According to r²SCAN+rVV10, Ag$_3$Bi$_4$O$_{12}$ (Im$\bar{3}$, No. 204) has a shear modulus of 51 GPa and a Young's modulus of 135 GPa.
According to r²SCAN, B2 RhIn has a net magnetic moment of 0.00 μB/atom.
According to r²SCAN, Zr6CN5 (C2/m) has a net magnetic moment of 0.00 μB/atom.
At the r²SCAN level, LaMg$_3$Ir(001) surface (P2$_1$/m, No. 11) shows a work function of 3.59 eV.
At the Boltzmann equation in r²SCAN level, ScAsO$_3$ (Pnma, No. 62) (temperature: 300) shows a mean lattice thermal conductivity in r2SCAN at 300 K of 6.62 W/(m K), a lattice thermal conductivity in its worst direction at 300 K by the Boltzmann equation in r2SCAN of 6.01 W/(m K), a ratio of the best direction's lattice thermal conductivity to the worst's at 300 K by the Boltzmann equation in r2SCAN of 1.26, a mean width of the phonons, as a share of their frequency, at 300 K by the Boltzmann equation in r2SCAN of 2.19 % and a share of the lattice thermal conductivity that is tunnelling between modes at 300 K by the Boltzmann equation in r2SCAN of 8.44 %.
At the Boltzmann transport at a constant relaxation time (r²SCAN's bands fitted to HSE06's, with spin-orbit coupling) level, Bi$_3$InSe$_6$ (R3m, No. 160) (temperature: 900, bands: hse06, doping: 19) shows a Seebeck coefficient with 10¹⁹ electrons per cm³ at 900 K from the bands alone of -205 μV/K, a conductivity mass with 10¹⁹ electrons per cm³ at 900 K of 0.28 mₑ, a complexity factor with 10¹⁹ electrons per cm³ at 900 K of 0.7, a peak power factor with electrons at 900 K for 10 fs of 6.8 μW/(cm K²), a peak power factor with electrons at 900 K for 10 fs along the best axis of 10.3 μW/(cm K²) and a ratio of the best axis's peak power factor with electrons at 900 K to the worst axis's at that doping of 907.5.
At the r²SCAN+rVV10 with the gap of HSE06, with independent particles level, Ag$_2$CdGeS$_4$ (Pmn2$_1$, No. 31) shows a highest principal long-wave refractive index of 2.49 and an energy of the single oscillator that stands for its dispersion of 5.4 eV.
At the r²SCAN+rVV10 level, Ba$_2$Bi (I4/mmm, No. 139) shows a volume of 44.3 Å³/atom.
According to r²SCAN, V$_2$O$_3$F$_3$ (P1, No. 1) has a net magnetic moment of 0.00 μB/atom.
At the r²SCANh, of the electrons alone, at long wavelengths level, Li$_5$TaO$_5$ (C2/m, No. 12) shows a birefringence of 0.065 and a refractive index of 1.809.
According to r²SCAN+rVV10, Bi2MnSe4 (C2/m) has a density of 7.09 g/cm³, an energy above competing phases of 1 meV/atom and a cohesive energy of 3.34 eV/atom.
According to r²SCAN, Ni4SnGe3 (Imm2) has a spin polarisation of the current, negative for the minority spin of 0.00 %, a lowest plasma frequency of any direction of 4.33 eV, a highest plasma frequency of any direction of 7.03 eV, a resistivity times mean free path of 10.7 10⁻¹⁶ Ω m², a resistivity times mean free path, along the best axis of 6.9 10⁻¹⁶ Ω m² and a resistivity times mean free path, along the worst axis of 16.9 10⁻¹⁶ Ω m².